Calculated properties

MgBeSi2AsP3 (space group P1) was studied in optB86b-vdW (remark: doubtful: it includes the strain energy of another functional's geometry), where its energy of mixing from MgBeSi2As4 and MgBeSi2P4 in the I-4 structure equals 3.354 meV/atom.